Computed values

Task: estimate the HSE06 with spin–orbit coupling result for the interface of In₀.₃₁₂₅Ga₀.₆₈₇₅As₀.₁₈₇₅Sb₀.₈₁₂₅ with AlAs₁₋ₓSbₓ (x = 0.875), pseudomorphic on GaSb(001).
Answer: conduction-band offset (AlAs₀.₁₂₅Sb₀.₈₇₅ minus In₀.₃₁₂₅Ga₀.₆₈₇₅As₀.₁₈₇₅Sb₀.₈₁₂₅) 0.751 eV, valence-band offset (In₀.₃₁₂₅Ga₀.₆₈₇₅As₀.₁₈₇₅Sb₀.₈₁₂₅ minus AlAs₀.₁₂₅Sb₀.₈₇₅) 0.465 eV, calculated E_g(In₀.₃₁₂₅Ga₀.₆₈₇₅As₀.₁₈₇₅Sb₀.₈₁₂₅) 0.292 eV and calculated E_g(AlAs₀.₁₂₅Sb₀.₈₇₅) 1.51 eV

Q: What does r2SCAN give for Ga on SiGe(100)?
A: The interface energy per unit area is 0.692 J/m².

Task: estimate the r2SCAN+rVV10 with HSE06 band edges result for Fm-3m Li2Te(111) on P21/m PbTi3O7(001).
Answer: valence-band offset (Li₂Te minus PbTi₃O₇) 1.97 eV and conduction-band offset (Li₂Te minus PbTi₃O₇) 1.60 eV

Task: estimate the r2SCAN+rVV10 result for GaF₃(0001) covered by Ta₂GaC(0001), lattice match 2.
Answer: shortest interfacial contact distance 1.93 Å and interface dipole -2.48 eV

Q: What does r2SCAN+rVV10 with HSE06 band edges give for CaO(100) with a TaNi₂(001) overlayer (remark: this method failed a lab check: a barrier's change between two metals on one substrate)?
A: The n-type SBH is 1.68 eV and the p-type SBH is 3.63 eV.

Task: estimate the r2SCAN+rVV10 result for Pm-3m NbRh3(100) on I41/a BaMoO4(001) (remark: this method failed a lab check: work of separation).
Answer: ideal work of separation 1.82 J/m²

Task: estimate the r2SCAN+rVV10 result for Im-3m Mo(111) on Im-3m W(111), fit 3.
Answer: ideal work of separation 7.84 J/m², shortest interfacial contact distance 2.72 Å and contact potential across the interface -0.264 eV

Q: What does r2SCAN+rVV10 give for MgO(100) covered by Al(100), lattice match 2 (remark: this method failed a lab check: work of separation)?
A: The ideal work of separation is 0.620 J/m².

Q: What does r2SCAN+rVV10 give for Sc₂O₃(100) covered by NaHF₂(011̄2), lattice match 2?
A: The ideal work of separation is 1.26 J/m², the shortest interfacial contact distance is 0.982 Å and the interface dipole is 0.237 eV.

Task: estimate the r2SCAN result for HfTi₂W [Fm3̄m].
Answer: mass density 10.80 g/cm³, cohesive energy per atom 5.78 eV per atom and D(E_F) 1.376 per eV per atom

Q: What does r2SCAN+rVV10 give for ZnSnAs₂(110) covered by CuInSe₂(110)?
A: The ideal work of separation is 1.32 J/m², the shortest interfacial contact distance is 2.35 Å and the interface dipole is 0.0753 eV.

In the lab, Ni on Ga2O3 (β) shows a Schottky barrier for electrons of 1.1 eV (2.8e+17 carriers per cm³, n-type, H3PO4 etched, ideality factor 1.05, I-V and C-V).
Task: estimate the r2SCAN+rVV10 with HSE06 band edges result for Ni(001) on Ga2O3(010) (β-gallia structure).
Answer: n-type SBH 1.11 eV

Task: estimate the r2SCAN+rVV10 with HSE06 band edges result for Li₃P(0001) on a Ba₂TiO₄(001) substrate, lattice match 2.
Answer: valence-band offset (Li₃P minus Ba₂TiO₄) 3.35 eV and conduction-band offset (Li₃P minus Ba₂TiO₄) -1.13 eV

Task: estimate the r2SCAN result for ZnGa2GeP4 [I-4].
Answer: mass density 4.15 g/cm³, energy above the lowest-energy combination of other phases 8 meV/atom and cohesive energy per atom 3.47 eV per atom

Q: What does r2SCAN+rVV10 give for AlGaN₂(010) [wurtzite (10-10)] covered by hexagonal NbN(101̄1)?
A: The shortest interfacial contact distance is 2.17 Å and the interface dipole is -0.570 eV.

Task: estimate the r2SCAN with HSE06 band edges result for La on SiGe(110).
Answer: n-type SBH 0.754 eV and p-type SBH 0.280 eV

Q: What does r2SCAN give for Rh in contact with a-ZrO₂ (remark: a learned potential made the glass; this method failed a lab check: effective work function on HfO₂)?
A: The Φ_m,eff is 4.76 eV.

Task: estimate the r2SCAN+rVV10 with HSE06 band edges result for NaF(100) on a CaSc₂O₄(001) substrate.
Answer: valence-band offset (NaF minus CaSc₂O₄) -3.15 eV and conduction-band offset (NaF minus CaSc₂O₄) 0.492 eV

Q: What does r2SCAN+rVV10 give for Cu₂Mg₇S₈ [P3̄m1] (partner: Ag(001))?
A: The adhesion energy per unit area on Ag(001) calculated with r2SCAN+rVV10 is 1.52 J/m².

Task: estimate the r2SCAN+rVV10 with HSE06 band edges result for WSe₂(0001) on a RuSb₂(010) substrate.
Answer: valence-band offset (WSe₂ minus RuSb₂) 0.162 eV and conduction-band offset (WSe₂ minus RuSb₂) 1.06 eV

Q: What does r2SCAN+rVV10 with HSE06 band edges give for MgSiN₂(010) with a Cd(0001) overlayer (remark: this method failed a lab check: a barrier's change between two metals on one substrate)?
A: The n-type SBH is 2.66 eV and the p-type SBH is 2.93 eV.

Q: What does r2SCAN+rVV10 give for P-6m2 WC(10-10) on P63mc AlN(10-10) (remark: this method failed a lab check: work of separation)?
A: The ideal work of separation is 2.11 J/m².

Task: estimate the r2SCAN+rVV10 result for Nb3N2 [Pbcn].
Answer: E_f -0.96 eV per atom

Q: What does HSE06 give for Sr2Cd2SbAsF2 [R3m]?
A: The calculated bandgap is 0.80 eV.